First-principles data

compound  symmetry  system  theory  result
Zn11Fe6Ti6O32  R3  -  r2SCAN+U  bulk modulus 171 GPa
Zn3OF4  P-4m2  -  r2SCAN+rVV10  formation energy -2.19 eV/atom
CaMn(BO3)2  R-3  -  r2SCAN+rVV10  volume 9.9 Å³/atom
Mg2CoNiIr2  Ama2  neutral vacancy on the Co sublattice, Co-rich growth conditions  r2SCAN  formation energy 1.19 eV